First-principles data

With PET-OMAD-S (machine-learned potential), we obtain for BaMgGa4 (P6/mmm) a G_Hill of 24.30 GPa, an E_Hill of 61.39 GPa, a c11 of 76.75 GPa, a c12 of 35.64 GPa, a c13 of 21.93 GPa and a c33 of 77.39 GPa.
Calculations on Zr2RhNiCu2In2 (P-4m2) with LDA yield a theoretical band gap of 0.00 eV.